Calculated properties

According to r2SCAN, K2ZrSb2O6 (R-3m) has an atomic volume of 17.8 Å³ per atom.

At the r2SCAN+rVV10 level, Na3LiGa4Te8 (P-4) shows an atomic volume of 32.4 Å³ per atom.